Simulation summary

Task: estimate the hybrid DFT (HSE06) result for the F_O–H_i center in baddeleyite-type HfO2 (charge -1, spin 1/2, on the O site with 3 Hf at a mean 2.08 Å, about C1 symmetry, nucleus: O with 4 Hf at 2.12 to 2.28 Å, 2.12 Å from the atom with the most spin) (remark: this charge is never the stable one).
Answer: oxygen-17 hyperfine interaction tensor eigenvalue closest to zero 0.39 MHz, intermediate-magnitude principal value of the ¹⁷O hyperfine tensor 1.19 MHz, largest-magnitude principal value of the ¹⁷O hyperfine tensor -16.5 MHz and core-polarisation term of the isotropic ¹⁷O HFCC 3.29 MHz

Task: estimate the hybrid DFT (HSE06) result for P on O's site in alpha-quartz SiO2 (P3221) (charge 0, spin 1/2, about C1 symmetry, nucleus: O with 2 Si at 1.61 Å, 3.13 Å from the atom with the most spin).
Answer: oxygen-17 hyperfine interaction tensor eigenvalue closest to zero -0.50 MHz, intermediate-magnitude principal value of the ¹⁷O hyperfine tensor -0.53 MHz, largest-magnitude principal value of the ¹⁷O hyperfine tensor -11.2 MHz and core-polarisation term of the isotropic ¹⁷O HFCC 2.74 MHz

Task: estimate the hybrid DFT (HSE06) result for La_Al in α-Al2O3 (charge +2, spin 1, about C1 symmetry, nucleus: O with 3 Al at 1.87 to 1.95 Å, 1 O at 2.10 Å and 1 La at 2.23 Å, 2.1 Å from the atom with the most spin).
Answer: oxygen-17 hyperfine interaction tensor eigenvalue closest to zero -5.81 MHz, intermediate-magnitude principal value of the ¹⁷O hyperfine tensor -6.05 MHz, largest-magnitude principal value of the ¹⁷O hyperfine tensor -99.6 MHz and core-polarisation term of the isotropic ¹⁷O HFCC 26.2 MHz